Calculated properties

[DFT-r2SCAN] monoclinic PdNiGe2 in P21/m, no. 11: average imaginary part of the interband relative permittivity (800–2500 nm) = 27
[DFT-r2SCAN] Mg3RuPd2Ga3 in P-62m: average imaginary part of the interband relative permittivity (800–2500 nm) = 58
[DFT-r2SCAN] rhombohedral SnNi2Ba in R-3m, no. 166: average imaginary part of the interband relative permittivity (800–2500 nm) = 11
[DFT-r2SCAN] cubic YNaB12 in Fm-3m, no. 225: average imaginary part of the interband relative permittivity (800–2500 nm) = 0.02
[DFT-r2SCAN] orthorhombic GaLaCaGe in Amm2, no. 38: average imaginary part of the interband relative permittivity (800–2500 nm) = 18
[r2SCAN+rVV10] Rh2Se in Cmcm: average imaginary part of the interband relative permittivity (800–2500 nm) = 38
[DFT-r2SCAN] trigonal Ga3Ru4Ti2 in P-3m1, no. 164: average imaginary part of the interband relative permittivity (800–2500 nm) = 19
[DFT-r2SCAN] orthorhombic Cu4ScY2Ge2Si2 in Immm, no. 71: average imaginary part of the interband relative permittivity (800–2500 nm) = 19
[DFT-r2SCAN] orthorhombic Sc5Si2Bi2 in Cmce, no. 64: average imaginary part of the interband relative permittivity (800–2500 nm) = 23
[r2SCAN+rVV10] rhombohedral La8P3NTe4 in R-3m, no. 166: average imaginary part of the interband relative permittivity (800–2500 nm) = 8.8
[DFT-r2SCAN] rhombohedral Ga3Cu3Mg in R-3, no. 148: average imaginary part of the interband relative permittivity (800–2500 nm) = 17
[DFT-r2SCAN] hexagonal Zn3Co2Hf3 in P-62m, no. 189: average imaginary part of the interband relative permittivity (800–2500 nm) = 45